Simulation summary

At the r2SCAN+rVV10 level, a surface F atom (bonded to Al; accepting an H bond from Cl; 0.4 Å above the adsorbate-free surface's top heavy atom) beside intact adsorbed HCl on amorphous Al₂O₃ surface with F at an areal density of 7.2 atoms/nm² (surface coverage 0.90 nm⁻²) (remark: one small patch, and a learned potential made the glass; the surface is metastable, as it has a lower form; a bond of the surface opens) shows an interatomic distance between bonded F and Al atoms of 1.70 Å and a H···A distance as acceptor A in Cl–H···A of 1.54 Å.